Computed values

We ran r2SCAN+rVV10 on C26H18Se2 (space group P-1) (at 4 GPa) (remark: doubtful) and found that its me* is 4.69 m_e.

When 2H delafossite silver aluminate ([0001]–[11-20] shear strain: +2.25%) is calculated with DFT-PBEsol, the me* is 0.49 m_e.